Calculated properties

| formula | space group | case | method | net magnetic moment [μB/atom] |
|---|---|---|---|---|
| orthorhombic RuCo4Ni | Amm2 | (110) slab, 4.3 Å thin film | DFT (PBEsol) | 1.3 |